Q: What does GGA-PBEsol give for V_{Ru}^{0} in molybdenum ruthenium nickel silicide Mo2RuNiSi2 (space group No. 160) (24-atom cell, from the pure elements)?
A: The E_f is 0.83 eV.

Task: estimate the MACE-MPA-0 (machine-learned potential) result for Zr_{i}^{0} in Hf-Zr-Pd-In compound HfZrPd4In2 (space group No. 187) (32-atom cell, from the pure elements).
Answer: E_f 0.37 eV

Task: estimate the optB88-vdW result for V_{Se}^{0} in a sheet of TaSSe (36-atom cell, from the pure elements) (remark: doubtful: it includes the strain energy of another functional's geometry).
Answer: E_f 1.47 eV

Task: estimate the PET-OMAD-S (machine-learned potential) result for V_{Ti}^{0} in titanium zinc nitride Ti3ZnN (space group No. 194) (30-atom cell, from the pure elements).
Answer: E_f 2.90 eV

Q: What does r²SCAN give for V_{Ge}^{0} in sodium indium germanide NaInGe (space group No. 216) (24-atom cell, from the pure elements)?
A: The E_f is 0.78 eV.

Q: What does r²SCAN give for Hf_{Rh}^{0} (14-fold site) in hafnium rhodium germanide HfRh3Ge2 (space group No. 194) (36-atom cell, from the pure elements)?
A: The E_f is 0.70 eV.

Task: estimate the GGA-PBEsol result for Ag_{Mg}^{0} (next to 4 Ag, 3 Ga and 7 Mg) in Mg-Ag-Ga compound Mg6Ag2Ga (space group No. 164) (36-atom cell, from the pure elements).
Answer: E_f 0.27 eV

Q: What does MACE-MPA-0 (machine-learned potential) give for a neutral Zn-on-Cu antisite (site 2 of 3) in Ca2Cu4ZnGe3 (space group P-4m2) (30-atom cell, from the pure elements)?
A: The E_f is -0.09 eV.

Q: What does GGA-PBEsol give for V_{Ta}^{0} (site 1 of 2) in tantalum nickel sulfide Ta3NiS6 (space group No. 182) (40-atom cell, from the pure elements)?
A: The E_f is 4.29 eV.

Q: What does r²SCAN give for H_{i}^{0} in Cr-Al compound CrAl8 (space group No. 139) (27-atom cell, Cr-rich)?
A: The E_f is 0.89 eV.

Task: estimate the HSE result for V_{C}^{0} (site 2 of 6) in GeSi3C3Sn (space group No. 156) (48-atom cell, from the pure elements) (remark: doubtful: it includes the strain energy of another functional's geometry).
Answer: E_f 2.94 eV

Task: estimate the MACE-MPA-0 (machine-learned potential) result for a neutral Te vacancy (site 3 of 4) in MgCd3Se2Te2 (space group P3m1) (48-atom cell, from the pure elements).
Answer: E_f 3.67 eV

Q: What does HSE give for a neutral Al vacancy (site 3 of 3) in TaCo6Al5 (space group Cmmm) (36-atom cell, from the pure elements) (remark: doubtful: it includes the strain energy of another functional's geometry)?
A: The E_f is 3.82 eV.

Task: estimate the r²SCAN result for V_{Fe}^{0} in niobium iron boride Nb2FeB2 (space group No. 127) (30-atom cell, from the pure elements) (remark: doubtful: it includes the strain energy of another functional's geometry).
Answer: E_f 2.02 eV

Q: What does r²SCAN+SOC give for V_{Pd}^{0} (site 2 of 3) in Pd-Au-Ag compound Pd5Au2Ag (space group No. 55) (32-atom cell, from the pure elements) (remark: doubtful: it includes the strain energy of another functional's geometry)?
A: The E_f is 1.19 eV.

Q: What does MACE-MPA-0 (machine-learned potential) give for a neutral N vacancy (site 2 of 4) in Ti3Nb2CN4 (space group I4mm) (50-atom cell, from the pure elements)?
A: The E_f is 2.56 eV.

Q: What does r²SCAN give for V_{In}^{0} (8-fold site) in Y-In compound Y3In4 (space group No. 148) (28-atom cell, Y-rich)?
A: The E_f is 0.29 eV.

Q: What does HSE give for Co_{Nb}^{0} in L21 AlCo2Nb (32-atom cell, from the pure elements) (remark: doubtful: it includes the strain energy of another functional's geometry)?
A: The E_f is 1.31 eV.

Task: estimate the BLYP result for Ag_{In}^{0} in silver indium antimonide Ag6InSb (space group No. 25) (32-atom cell, from the pure elements) (remark: doubtful: it includes the strain energy of another functional's geometry).
Answer: E_f -0.25 eV

Q: What does MACE-MPA-0 (machine-learned potential) give for Al_{i}^{0} in indium aluminum nitride In4AlN5 (space group No. 8) (30-atom cell, from the pure elements)?
A: The E_f is 1.09 eV.

Q: What does OFR2 give for V_{Bi}^{0} in Au-Ni-Bi compound AuNiBi (space group No. 216) (24-atom cell, from the pure elements)?
A: The E_f is 2.56 eV.

Task: estimate the BEEF-vdW result for a neutral Cu-on-Pd antisite (next to 6 Cu, 3 In and 3 Pd) in Pd4Cu3In2 (space group C2/m) (36-atom cell, from the pure elements) (remark: doubtful: it includes the strain energy of another functional's geometry).
Answer: E_f 0.48 eV

Q: What does r²SCAN give for a neutral Ni vacancy (site 1 of 2) in PtNi2Ga (space group I-4m2) (32-atom cell, from the pure elements)?
A: The E_f is 0.81 eV.

Task: estimate the GGA-PBEsol result for As_{Pd}^{0} (12-fold site) in zirconium palladium arsenide ZrPd5As (space group No. 123) (28-atom cell, from the pure elements).
Answer: E_f 1.35 eV

Task: estimate the r²SCAN+D3(BJ) result for Nb_{Al}^{0} in aluminum niobium oxide AlNbO4 (space group No. 15) (24-atom cell, from the pure elements).
Answer: E_f 2.94 eV

Q: What does HSE give for V_{Si}^{0} (site 6 of 6) in SnSi3C2Ge2 (space group No. 6) (32-atom cell, from the pure elements) (remark: doubtful: it includes the strain energy of another functional's geometry)?
A: The E_f is 2.97 eV.

Q: What does r²SCAN give for Zr_{Hf}^{0} (site 4 of 4) in ZrHf4S8Te2 (space group No. 156) (45-atom cell, from the pure elements) (remark: doubtful: it includes the strain energy of another functional's geometry)?
A: The E_f is -0.11 eV.

Task: estimate the GGA-PBEsol result for Ni_{Ti}^{0} in Sc-Ti-Ni compound Sc2TiNi9 (space group No. 123) (48-atom cell, from the pure elements).
Answer: E_f 2.72 eV

Q: What does r²SCAN give for V_{N}^{0} (site 1 of 4) in niobium tungsten aluminum nitride NbW2AlN4 (space group No. 6) (32-atom cell, from the pure elements)?
A: The E_f is 2.08 eV.

Task: estimate the MACE-MPA-0 (machine-learned potential) result for a neutral Zn interstitial in Y2NiZn7 (space group P-4m2) (30-atom cell, from the pure elements).
Answer: E_f 0.23 eV

Task: estimate the PET-OMAD-S (machine-learned potential) result for C_{i}^{0} in La-Zn-Al compound LaZnAl (space group No. 12) (24-atom cell, from the pure elements).
Answer: E_f 0.67 eV

Q: What does LDA give for a neutral Fe-on-Al antisite (site 2 of 2) in LaFeAl2O6 (space group R3) (40-atom cell, from the pure elements) (remark: not the ground state; doubtful: it includes the strain energy of another functional's geometry)?
A: The E_f is 4.90 eV.